Computed values

## stannite Cu2HgSnS4
SG4 results
theoretical occupied-unoccupied gap: 0.015 eV

## Cr2GaC MAX phase, point defect Mg_Ga, 1 out of 8
GGA-PBEsol results
length of lattice vector a: 2.831 Å
lattice parameter c: 12.49 Å
average of the 12 shortest interatomic distances from the doping site: 2.769 Å
lattice volume change on a per-atom basis: 0.847 %

## cubic MgAgBi (1 1 0) (space group F-43m), film thickness 21.1 Å
MVS results
density of states within about 0.2 eV of the Fermi energy: 0.130 states/eV per atom

## rhombohedral Sc4Au2AgGa (11-20) (space group R-3m), film thickness 11.9 Å
r²SCAN results
surface energy per unit area: 1.2 J/m^2

## SnZrNb2S8 (space group P3m1), neutral Nb vacancy (site 1 of 2), 48-atom cell
HSE06+D3(BJ) results
density of states within about 0.4 eV of the Fermi energy: 0.233 states/eV per atom

## hexagonal SrPtAs (11-20) (space group P-6m2), film thickness 6.4 Å
r²SCAN+SOC results
vacuum work function: 3.6 eV

## NbMo3Se4Te4 (space group P3m1), Cr substituting for Mo (next to 6 Se), 1 in 9
vdW-DF-cx results
remark: doubtful: it includes the strain energy of another functional's geometry
substitution energy: 0.9 eV

## monoclinic NbTeBr3 (space group P2/c), point defect Cu_i^{0}, simulation box of 40 atoms
DD-r²SCANH results
cell spin magnetic moment: 1 μB
maximum local spin moment: 0.921 μB